Computed values

r2SCAN run on ordered Zn0.5Hg1.5GeTe4 (space group C2, #5) finished: mixing enthalpy with respect to I-4 Hg2GeTe4 and I-4 Zn2GeTe4 = 9.261 meV atom⁻¹
BLYP+D3 run on ordered Zn1.5Hg0.5GeTe4 (space group C2, #5) (remark: doubtful: it includes the strain energy of another functional's geometry) finished: mixing enthalpy with respect to I-4 Hg2GeTe4 and I-4 Zn2GeTe4 = 2.637 meV atom⁻¹